HfGeS₃ (space group Pnma) by r²SCAN and r²SCAN+rVV10 → ωLO,max 346 cm-1
Na₂BeGeO₄ (space group P2₁/c) by r²SCAN → ωLO,max 988 cm-1
CaAsP (space group C2) by r²SCAN → ωLO,max 417 cm-1
KAgCO3 (space group Pcca) by r²SCAN → ωLO,max 1559 cm-1